{"formula": "Sc2C", "sg": "P-3m1", "case": "Cd substituting for Sc, 1 in 18", "xc": "HSE06", "substitution energy E_sub [eV]": 1.41}
{"formula": "TaMo3S4Se4", "case": "P substituting for S (site 2 of 4) in a sheet, 1 in 12", "xc": "vdW-DF-C09", "remark": "doubtful: it includes the strain energy of another functional's geometry", "substitution energy E_sub [eV]": 2.18}